Computed values

According to HSE06-D3(BJ)//r²SCAN+rVV10, the etch step CH2F2(g) → CH2F (on 1 Al and 1 O) + F (on 1 Al) (CH2F2 breaking its C-F bond) on amorphous-phase Al<sub>2</sub>O<sub>3</sub> with a clean, unfunctionalized surface (1.11 nm² surface cell) (remark: one patch of a glass that a learned potential made) has a computed electronic gap of the starting thin slab model, counting surface states of 5.36 eV, a vacuum-aligned HOMO level of the starting slab of -8.05 eV, an E<sub>LUMO</sub> (slab, before reaction, vs. vacuum) of -2.69 eV, a computed thin-slab band gap including surface states at the transition state of 3.60 eV and a computed energy gap E<sub>g</sub> of the thin slab with its surface states after reaction, before product desorption of 5.49 eV.
At the PBEsol level, the band of the antisymmetric C-H stretch of CH3 bonded to Si (6 modes per cell) at the reacting site before the step O-SiMe3* + SiH2(NEt2)2 → O-SiH2(NEt2)* + SiMe3(NEt2) (earlier: SiMe3(NMe2) binds at O-H and loses NMe2 as HNMe2) on α-cristobalite SiO<sub>2</sub>(101) slab bearing 4.9 single silanols (≡Si-OH) per square nanometer of surface (cell area 1.6 nm²) (remark: not checked against measurements) shows an IR band intensity per simulation cell (electric field along the surface normal) of 7.7 km/mol.
According to HSE06, Zn on Ga's site with added H near the interface of Al2O3 on cation-terminated In0.5Ga0.5As(001) (interface 1 (cation-terminated upper (001) face of In<sub>0.5</sub>Ga<sub>0.5</sub>As under Al<sub>2</sub>O<sub>3</sub>), 3.4 Å into In<sub>0.5</sub>Ga<sub>0.5</sub>As) (remark: one site in one model; not checked against measurements) has a binding energy of H referenced to interstitial H (7.3 Å into In<sub>0.5</sub>Ga<sub>0.5</sub>As), Fermi energy at the VBM of In<sub>0.5</sub>Ga<sub>0.5</sub>As, positive = bound of 0.75 eV, a H trapping energy relative to the H interstitial 7.3 Å into In<sub>0.5</sub>Ga<sub>0.5</sub>As (positive = bound), E<sub>F</sub> at the gap center of In<sub>0.5</sub>Ga<sub>0.5</sub>As of 0.75 eV and a binding energy (bound if positive) versus interstitial H at a depth of 7.3 Å in In<sub>0.5</sub>Ga<sub>0.5</sub>As, Fermi energy at the CBM of In<sub>0.5</sub>Ga<sub>0.5</sub>As of 0.75 eV.
At the DD-PBE0 on HSE06 geometries level, the La<sub>Zr</sub>-Ga<sub>Hf</sub> complex in HZO in No. 7 (polar orthorhombic phase, Hf and Zr in alternate (001) planes, charge -1, spin 1/2, about C1 symmetry, nucleus: O with 1 Hf at 2.12 Å, 1 O at 2.13 Å and 2 Zr at 2.15 to 2.19 Å, with the most spin) (remark: this charge is never the stable one) shows a ¹⁷O isotropic hyperfine coupling constant of -63.9 MHz, a ¹⁷O dipolar hyperfine coupling T (A∥ = a<sub>iso</sub> + 2T) of -81.9 MHz, an eQV_zz/h at the ¹⁷O nucleus of -7.35 MHz and a Voronoi spin population of the atom of 0.497 electrons.
According to HSE06, Li on Ga's site next to Zn on Ga's site in wurtzite GaN in P63mc (net spin 2 μB at charge +1 and 1 μB at charge 0) has a total mass-weighted distortion ΔQ (+1/0) of 2.10 amu^½ Å and a largest atomic displacement between the +1 and 0 charge states of 0.12 Å.
At the DD-r²SCAN level, the point defect Cd<sub>Si</sub> in c-silicon (M<sub>tot</sub> = 3 μ_B at q = +1, M<sub>tot</sub> = 2 μ_B at q = 0) (remark: the spin is unsure; such barriers missed their lab check, and real ones can be far lower) shows a non-radiative electron-capture barrier by Marcus theory, starting from charge state +1 of 1.50 eV and a nonradiative hole capture barrier in the Marcus approximation, charge state 0 before capture of 0.01 eV.
According to optB88-vdW on rev-vdW-DF2 geometries, an ordered monolayer of the sulfonic acid C10H5F17O3S (R-SO3H → RSO3* + ½ H2, R = 1H,1H,2H,2H-perfluorodecyl) on bare (0001)-oriented cobalt surface (packing density 3.81 molecules/nm², 2 per supercell) (remark: this kind of calculation missed its lab check; such changes were mostly too negative; noisy by about 0.05 eV) has a ΔWF upon coating of -0.47 eV.
At the PBEsol ΔSCF on HSE06 geometries level, a Ga atom (bonded to 3 O at 1.82 to 1.89 Å and 1 N at 1.91 Å; bonded to the added N; 4.1 Å into the amorphous InGaZnO4 from the interface) at an O vacancy with added N (charge -1; 2.2 Å into the amorphous InGaZnO4 from the interface) in a stack of amorphous SiO2 on amorphous InGaZnO4 (model 2) (remark: atoms' shifts narrowly missed their lab check; one small model of the interface; includes a wider rearrangement of the stack) shows a Ga 2p BE shift vs. the same atom without the defect of -0.41 eV, an initial-state component of the Ga 2p CLS vs. the same atom in the defect-free cell of -0.22 eV and a final-state contribution to the Ga 2p core-level shift relative to the same atom without the defect of -0.19 eV.
At the RPBE//r²SCAN+rVV10 level, the reaction Al(dmae)* + 2 F* → Al vacancy + AlF2(dmae)(g) (dmae = 2-dimethylaminoethoxide) at a top Al atom (originally bonded to 6 F) on α-AlF3(01-12) at its sixfold site (1.92 nm² cell) (remark: not checked against measurements) shows a desorption energy (E<sub>des</sub>) of the etch product of 2.27 eV.
At the r2SCAN level, Co solute at the CSL-matched Rh(111)‖Ti(0001) interface (solute on the most compressed Rh site, 1 solute per 1.00 nm², 16:13 surface-cell match, 13.9° rotation, Ti strained 1.6% and 1.6%) (remark: not checked against measurements; an idealized interface, with no sites tried inside the Ti; a lower structure may exist) shows an E<sub>seg</sub> relative to a substitutional site in bulk Rh (negative if bound) of -0.03 eV.
According to HSE06, the point defect In<sub>Hf</sub> in ferroelectric orthorhombic hafnium oxide (charge -2, spin 1/2, about C1 symmetry, nucleus: O with 3 Hf at 2.09 to 2.20 Å and 1 In at 2.41 Å, 2.41 Å from the atom with the most spin) (remark: this charge is never the stable one; the electron may be partly the host's own) has a ¹⁷O isotropic hyperfine coupling constant of -41.2 MHz, a ¹⁷O dipolar hyperfine coupling T (A∥ = a<sub>iso</sub> + 2T) of -3.02 MHz, an eQV_zz/h at the ¹⁷O nucleus of -1.20 MHz, a η of 0.83, a Voronoi spin population of the atom of 0.035 electrons and a PAW-sphere s spin population of the atom of 0.004 electrons.
According to HISS, the H<sub>i</sub>-Si<sub>N</sub> complex in beta-silicon nitride in No. 176 (3-coordinate N site, mean N–Si bond length 1.73 Å, spin-only moments 0 μB (charge +2) and 1 μB (charge +1), charge +1 in a higher-lying local minimum) (remark: one charge is never the lowest (negative U); the pair isn't bound at some charges; such barriers missed their lab check, and real ones can be far lower) has a non-radiative electron-capture barrier by Marcus theory, starting from charge state +2 of 0.53 eV, a classical barrier for hole capture at charge state +1 (configuration-coordinate diagram) of 1.08 eV and a nonradiative hole capture barrier in the Marcus approximation, charge state +1 before capture of 0.83 eV.
At the r2SCAN level, W segregant at the N-terminated Rh(111)/WC-type TaN(0001) coincidence interface (most compressed Rh site, solute density 1/1.00 nm⁻², coincidence cell 16:13, twist 13.9°, ε(TaN) = 1.5%, 1.5%) (remark: not checked against measurements; an idealized interface, with no sites tried inside the TaN) shows an E<sub>seg</sub> relative to a substitutional site in bulk Rh (negative if bound) of -0.01 eV.
According to r2SCAN, an additional Br atom in a-W<sub>2</sub>N (in one cell, at the most stable site, with nearby atoms W 2.47, W 2.57, W 2.72, N 2.81, W 3.11 Å away) (remark: a most stable site has a host atom moved to another place, and a lower one may have been missed; a learned potential made the glass) has a frequency of the lowest of three localized Br vibrations with the host held fixed of 146 cm^-1, a second-highest of the three vibrational frequencies of Br in the frozen host of 151 cm^-1 and a Br vibrational frequency (frozen host, highest of three modes) of 238 cm^-1.
According to r²SCAN molecular dynamics, the recoil ejection of SiF3 from the surface of hydrogen-terminated Si<sub>0.5</sub>Ge<sub>0.5</sub> (100)-(2×1) with singly capped dimer atoms, modified by adding 4.9 × 10¹⁴ cm⁻² of HF (kick along the outward normal to the group SiF3 as a whole, which has 1 Si-Ge bond to the surface and whose Si lies 1.44 Å below the highest atom, 1.22 nm² cell at 0 K, one trajectory after a recoil of 4.797 eV, the departing fragment being the kicked atoms with any ligands that hung on them, less any that have broken away) (remark: may be off, as the trajectory didn't conserve energy well) has a restoring (binding) force on the ejecting fragment at 16.3 fs of 0.83 eV/Å, a restoring (binding) force on the ejecting fragment at 31.3 fs of 1.29 eV/Å, a restoring (binding) force on the ejecting fragment at 49.3 fs of 1.60 eV/Å, a restoring (binding) force on the ejecting fragment at 68.8 fs of 1.79 eV/Å, a restoring (binding) force on the ejecting fragment at 92.8 fs of 1.75 eV/Å and a restoring (binding) force on the ejecting fragment at 124.3 fs of 1.43 eV/Å.
At the PBEsol level, a 3-atom Zn cluster on bare GaAs(110) (lowest form found, unreacted with the surface) (remark: the same calculation in r2SCAN+rVV10 missed its lab check; may include a change of the surface itself) shows an average adatom–adatom binding energy per atom of the cluster, isolated-adatom reference (positive = attractive) of 0.07 eV, an energy required to detach a single atom from the cluster onto the bare surface as an isolated adatom of 0.29 eV, an energy per atom relative to the bulk metal of 0.55 eV and a cohesive energy per atom of the adsorbed cluster, including its bonding to the surface, vs. free atoms (positive = bound) of 1.04 eV.